We ran HSE06 on a Fe dopant on a Hf site (FeHf) in hafnon (HfSiO4) (charge 0, spin 3, about C1 symmetry, nucleus: O with 1 Si at 1.64 Å, 1 Fe at 2.11 Å and 1 Hf at 2.24 Å, 2.11 Å from the atom with the most spin) (remark: the ground state is unsure) and found that its ¹⁷O principal hyperfine coupling constant (smallest in magnitude) is -9.32 MHz, its intermediate-magnitude principal value of the ¹⁷O hyperfine tensor is -10.7 MHz, its largest-magnitude principal value of the ¹⁷O hyperfine tensor is -14.1 MHz and its core correction A_1c to the ¹⁷O Fermi-contact hyperfine coupling is 1.87 MHz. When a P dopant on a Zn site (PZn) in ZnTe (space group F-43m, No. 216) (defect charge +1, carrier-phonon scattering not included) is calculated with PBEsol (partly with r2SCAN force constants) + T-matrix and Boltzmann transport (remark: the same calculation in r2SCAN missed its lab check on dopants that give free carriers; the defect's scattering is probably a little low; from a small supercell, whose images affect the defect strongly), the lattice thermal conductivity at 300 K for a defect concentration of 1 × 10¹⁷ cm⁻³ is 21.4 W/m-K, the lattice component of the thermal conductivity at 300 K with 1 × 10¹⁸ defects per cm³ is 19.9 W/m-K, the κ_ph (T = 300 K, n_def = 1 × 10¹⁹ cm⁻³) is 14.2 W/m-K, the k_ph (300 K, defect conc. 1e20 cm⁻³) is 7.58 W/m-K and the lattice thermal conductivity at 300 K for a defect concentration of 1 × 10²¹ cm⁻³ is 2.98 W/m-K. We ran PBEsol on the band of the umbrella of CH3 bonded to Ga (2 modes per cell) at the reacting site after the step Hf-O-H* + GaMe3 → Hf-O-GaMe2* + CH4 (earlier: HfCl4 binds at O-H and loses Cl as HCl, then H2O replaces the grafted group's Cl with OH, releasing HCl (three times)) on α-cristobalite SiO2(101) with a single-silanol density of 4.9 nm⁻² (A_cell = 1.6 nm²) (remark: such values missed their lab check in r2SCAN+rVV10; the product may have lower forms) and found that its intensity-weighted band center in the harmonic approximation is 1171 cm^-1. We ran HSE06 on r2SCAN geometries on an O atom (bonded to 1 In and 2 Ga at 1.86 to 2.14 Å) in amorphous In-Ga-Zn oxide (In:Ga:Zn = 1:4:1) (defect-free, quenched sample 6) (remark: such values missed their lab check; a learned potential made the glass) and found that its electric quadrupole coupling constant C_Q of the O-17 nucleus is 5.87 MHz.